Simulation summary

When Y on Si's site in 3C-SiC [F-43m] (neutral, 1 unpaired electron) is calculated with HSE06 (remark: from a small supercell, whose images affect the defect strongly), the on-site force constant of Y along the softest direction is 18.3 eV/Å², the on-site IFC of Y (intermediate axis) is 18.3 eV/Å² and the on-site force constant of Y along the stiffest direction is 22.7 eV/Å².